| formula | symmetry | case | theory | remark | change in volume [%] |
|---|---|---|---|---|---|
| hexagonal GeN$_{2}$Tl | P6$_{3}$/mmc | at 3 GPa | GGA-PBEsol | - | -5.072 |
| Ge2Sn3Si3 | R3m | at 0.5 GPa | GGA-PBEsol | - | -0.768 |
| rhombohedral As$_{2}$GaIn$_{4}$N$_{3}$ | R3m | at 5 GPa | GGA-PBE | - | -5.664 |
| trigonal ordered Mg$_{0.5}$Zn$_{0.5}$O | P3m1 | at 16 GPa | GGA-PBEsol | - | -13.81 |
| alpha-GeTe | R3m | at 1.5 GPa | GGA-PBEsol | - | -3.052 |
| hexagonal ISbW | P-6m2 | at 4.5 GPa | rev-vdW-DF2 | - | -6.715 |
| rhombohedral AlAuI$_{4}$ | R-3m | at 1 GPa | PBE+D3(BJ) | - | -3.458 |
| GeBiInTe4 | I-4m2 | at 4 GPa | GGA-PBE | - | -8.362 |
| Sn3Ge2C9 | R3m | at 0.5 GPa | rev-vdW-DF2 | - | -0.462 |
| In3Al3P2Sb4 | P3m1 | at 1 GPa | r²SCAN | - | -1.724 |
| tetragonal ordered Sn$_{0.2}$Si$_{0.8}$C | I-4 | at 3 GPa | GGA-PBEsol | - | -1.430 |
| trigonal ordered GaP$_{0.5}$As$_{0.5}$ | P3m1 | at 4.5 GPa | GGA-PBEsol | - | -5.087 |
| 2H-WSe2 | P63/mmc | at 1.5 GPa | PBE+D3(BJ) | - | -2.600 |
| tetragonal CuPt | P4/mmm | at 1.5 GPa | GGA-PBE | - | -0.775 |
| AgLiCuS2 | I-4m2 | at 2 GPa | GGA-PBEsol | - | -2.835 |
| AlCTi$_{2}$ MAX phase | P6$_{3}$/mmc | at 3 GPa | GGA-PBE | - | -2.071 |
| In2GaAlO6 | R3 | at 2 GPa | GGA-PBEsol | - | -1.006 |
| hexagonal Hf$_{5}$Sc | P-62m | at 1 GPa | GGA-PBE | - | -0.992 |
| SrBiSbO6 | P312 | at 5 GPa | GGA-PBEsol | - | -5.462 |
| NbReS2Te2 | P-6m2 | at 4 GPa | PBE+D3(BJ) | - | -6.652 |
| hexagonal NbS$_{2}$Sn | P6$_{3}$/mmc | at 6 GPa | r²SCAN | - | -6.242 |
| rhombohedral AlO$_{3}$Y | R-3 | at 4 GPa | GGA-PBEsol | - | -2.132 |
| tetragonal CaCl$_{2}$ | - | at 1.5 GPa | r²SCAN | - | -3.735 |
| rhombohedral FeIrLi$_{2}$O$_{4}$ | R-3m | at 1.5 GPa | GGA-PBE | doubtful: the run may have ended in a false, metastable or unconverged electronic or spin state | -1.149 |